Computed values

Crystal  Case  Method  Bader charge of the reacting Cu atom at the transition state [e]  Bader charge of the reacting O atom at the transition state [e]  Bader charge of the reacting Al atom at the transition state [e]  Bader charge of the reacting C atom at the transition state [e]
bare Cu(111)  reaction [C2H3O2]* + AlMe2(OiPr) → Me* + [C2H3O2]AlMe(OiPr)* (AlMe2(OiPr) = isopropoxodimethylaluminium) at a full inhibitor layer of acetic acid (bound by AcOH → C2H3O2* + ½ H2; 6.7 per nm²), less one molecule per cell,, 1.48 nm² cell  r2SCAN+rVV10  0.13  -1.30  2.50  -0.62